Computed values

Task: estimate the PBEsol on r2SCAN geometries result for the recoil ejection of HfCl from the surface of hydroxylated monoclinic HfO2(001), with 7.6 bridging OH per nm², then modified (OH replaced by Cl: 1.9 per nm²) (HfCl launched as a whole along the outward normal, its Hf having 5 bonds to surface O and lying 2.25 Å below the outermost atom, 1.06 nm² surface cell, T = 0 K) (remark: not checked against measurements).
Answer: E$_{removal}$ (neutral HfCl to infinite separation, unrelaxed) 20.48 eV